Simulation summary

- aluminum vacancy near the interface of (0001)-oriented Al₀.₂₅Ga₀.₇₅N with Al₂O₃, interface 1: Ga-polar Al₀.₂₅Ga₀.₇₅N(0001) against Al₂O₃, site 3.4 Å into Al₀.₂₅Ga₀.₇₅N with 4 N neighbours: HSE06 hybrid DFT (remark: one site in one model; this method missed its lab check) isotropic N-14 hyperfine coupling of the atom with the most spin (charge state -2) 38.2 MHz
- V_O complex with 2 N replacing 2 neighboring O, near the a-HfO₂/a-SiO₂ interface, within non-crystalline HfO₂, 1.2 Å from interface no. 1: HSE06 hybrid DFT (remark: one site in one model; involves a charge at which two N have bonded as N2 or its anion; the defect moves or rebonds away from this site; this method missed its lab check) isotropic N-14 hyperfine coupling of the atom with the most spin (charge state +5) 13.1 MHz
- nitrogen on the oxygen site near the interface of a-HfO₂ on a-InGaZn₄O₇, d = 0.8 Å from interface 2 into a-InGaZn₄O₇, first shell 1 Hf / 1 In / 2 Zn: HSE06 hybrid DFT (remark: one site in one model; this method missed its lab check) isotropic N-14 hyperfine coupling of the atom with the most spin (charge state +4) 36.5 MHz
- Ga-vacancy defect near the interface of a pseudomorphically strained Al₀.₅Ga₀.₅N epilayer on GaN(0001), interface 1: Ga-polar GaN(0001) against Al₀.₅Ga₀.₅N, site 6.2 Å into GaN with 4 N neighbours: HSE06 hybrid DFT (remark: one site in one model; the defect moves or rebonds away from this site; this method missed its lab check) isotropic N-14 hyperfine coupling of the atom with the most spin (charge state +4) 62.2 MHz